DFT results

Formula & Space group & Method & Absorption cross section per unit volume of a small sphere in water from 400 to 700 nm [μm²/μm³] & Absorption cross section per unit volume of a small sphere in water from 700 to 1350 nm [μm²/μm³] \\
\hline
Al3Ho & R-3m & r2SCAN meta-GGA & 10 & 4.0 \\